MVS predicts that rhombohedral Bi$_{2}$O$_{6}$PdSr [R3] has a theoretical widest gap near the Fermi level of 1.037 eV and a theoretical gap between filled and empty levels of 1.037 eV.